Calculated properties

Fe8Ti3O18 (C2/m)
functional: r2SCAN+U
spin-induced phonon frequency shift at the Gamma point: 44 cm^-1
min ω_opt(Γ) over both magnetic orders: 41 cm^-1